Calculated properties

With r2SCAN, we obtain for the Ta-C pair (Ta on Ru's site and interstitial C) in Ru [P63/mmc] (96-site supercell, 3.60 Å apart, sharing 2 host neighbours, C beside 6 Ru) a relaxation volume difference ΔΩ_rel (pair minus sum of isolated defects) of 0.0 Å3, a largest shift in position of any host atom of 0.12 Å, a Ta Bader charge of 1.36 e, a minimum Ta-Ru distance of 2.66 Å, an offset Δr(Ta) from the lattice site of 0.02 Å and a C Bader charge of -0.84 e.